compound  case  method  remark  oxygen-17 quadrupolar coupling C_Q [MHz]  quadrupolar asymmetry
non-crystalline In-Ga oxide of metal composition In:Ga = 1:1  O atom (bonded to 2 In and 1 Ga; 3.36 Å from the defect) at an O vacancy holding two H (charge +2; as one H on metal and a hydroxyl; the missing O was bonded to 3 Ga; nearest metals Ga at 1.9 Å, Ga at 2.0 Å, Ga at 2.4 Å, In at 3.3 Å and Ga at 3.3 Å)  r²SCAN  such values missed their lab check; a learned potential made the glass  5.59  0.72